[SCAN+rVV10] TaMn4Zn in F-43m: density of states within about 0.4 eV of the Fermi level = 0.894 states/eV per atom, spin polarisation near the Fermi level = 41.78 %
[GGA-PBEsol] Ga2CoTi6 in P-62m, neutral vacant Ti site (Va_Ti) (14-fold site), calculated in a cell of 27 atoms: density of states within about 0.4 eV of the Fermi level = 1.171 states/eV per atom
[r2SCAN+rVV10] Cu3AgCo3 in I4mm: density of states within about 0.4 eV of the Fermi level = 0.523 states/eV per atom, spin polarisation near the Fermi level = -50.50 %, largest spin moment on one atom = 1.952 μB
[r2SCAN meta-GGA] Ru2MgGe2 in I4/mmm, substitutional Os on the Ru site (Os_Ru), 1/10 substitution: density of states within about 0.4 eV of the Fermi level = 0.342 states/eV per atom
[GGA-PBEsol] SrMg4AgZn2 in R-3m, Cd substituting for Ag, 14.3% Cd: density of states within about 0.4 eV of the Fermi level = 0.444 states/eV per atom
[HSE06 hybrid DFT] ZnCuAs in Cmc21, substitutional Si on the As site (Si_As), 1/8 substitution: density of states within about 0.4 eV of the Fermi level = 0.094 states/eV per atom
[HSE12s] L12 Pd3Ti, substitutional Ta on the Ti site (Ta_Ti), 1/8 substitution (remark: doubtful): density of states within about 0.4 eV of the Fermi level = 0.722 states/eV per atom
[HSE06 hybrid DFT] CoTi3S6 in R-3, neutral vacant Ti site (Va_Ti) (site 1 of 2), calculated in a cell of 30 atoms (remark: doubtful: the cells may be in different spin or electronic states, so their differences needn't come from the stated change): density of states within about 0.4 eV of the Fermi level = 0.263 states/eV per atom
[SCAN+rVV10] Ni3PtGe2Si2 in P4mm: density of states within about 0.4 eV of the Fermi level = 0.285 states/eV per atom
[GGA-PBEsol] Ni8Sb in I4/mmm, neutral vacant Ni site (Va_Ni) (next to 11 Ni and 1 Sb), calculated in a cell of 27 atoms: density of states within about 0.4 eV of the Fermi level = 1.547 states/eV per atom, spin polarisation near the Fermi level = -21.07 %, net spin moment of the cell = 4.583 μB, largest spin moment on one atom = 0.390 μB
[GGA-PBEsol] MgZn2-type Re2Tm, substitutional Mn on the Re site (Mn_Re) (6-fold site), 1/24 substitution: density of states within about 0.4 eV of the Fermi level = 2.668 states/eV per atom, spin polarisation near the Fermi level = -72.78 %, net spin moment of the cell = 17.52 μB, largest spin moment on one atom = 1.481 μB
[GGA-PBEsol] Sc6GeAs2Te3 in P-1, neutral vacant Te site (Va_Te) (site 1 of 2), calculated in a cell of 36 atoms: density of states within about 0.4 eV of the Fermi level = 0.440 states/eV per atom
[vdW-DF-cx] ordered Sn0.5Ge0.4375Si0.0625 in P1 (remark: doubtful): density of states within about 0.4 eV of the Fermi level = 0.136 states/eV per atom
[rev-vdW-DF2] VTi6Sb2 in P-62m: density of states within about 0.4 eV of the Fermi level = 1.070 states/eV per atom
[r2SCAN meta-GGA] L12 Ni3Ge in Pm-3m, substitutional Au on the Ni site (Au_Ni), Au doping level: 8.33%: density of states within about 0.4 eV of the Fermi level = 0.523 states/eV per atom
[r2SCAN+D3(BJ)] Sn3V2Se10 in C2/m: density of states within about 0.4 eV of the Fermi level = 0.392 states/eV per atom, spin polarisation near the Fermi level = 60.80 %, largest spin moment on one atom = 1.372 μB
[r2SCAN-L] GaIn8Pt3 in Pm-3m: density of states within about 0.4 eV of the Fermi level = 0.337 states/eV per atom
[DFT-LDA] D022 TaAl3 in I4/mmm, Be substituting for Al (site 1 of 2), 16.7% Be: density of states within about 0.4 eV of the Fermi level = 0.283 states/eV per atom
[HISS] Ni2Sr2As2N in P-1: density of states within about 0.4 eV of the Fermi level = 0.407 states/eV per atom
[optB88-vdW] Sn3Au5In6Ag in P1, neutral vacant Sn site (Va_Sn) (site 2 of 3), calculated in a cell of 30 atoms: density of states within about 0.4 eV of the Fermi level = 0.370 states/eV per atom
[SOGGA] Ba2NdCu2NbO8 in P4/mmm, Sr substituting for Ba, 1 in 4: density of states within about 0.4 eV of the Fermi level = 0.496 states/eV per atom, spin polarisation near the Fermi level = 73.75 %, net spin moment of the cell = 5.144 μB, largest spin moment on one atom = 2.650 μB
[MS0] Al4Ag in C2/m, substitutional Ge on the Al site (Ge_Al), 1/24 substitution: density of states within about 0.4 eV of the Fermi level = 0.361 states/eV per atom
[GGA-PBEsol] PdTi2Si2 in C2/m, neutral Si on the Pd site (Si_Pd), calculated in a cell of 30 atoms: density of states within about 0.4 eV of the Fermi level = 0.586 states/eV per atom
[HSE03] Cu4AgNi3 in Pmm2: density of states within about 0.4 eV of the Fermi level = 0.298 states/eV per atom, spin polarisation near the Fermi level = -17.20 %, largest spin moment on one atom = 0.987 μB